DFT results

atomic Cl adsorbed on α-cristobalite SiO2(101) with 4.9 NH2 per nm², 0.61/nm² coverage | r2SCAN+rVV10 (remark: the surface is metastable, as it has a lower form) | length of the shortest adsorbate-to-surface Cl-N bond 2.46 Å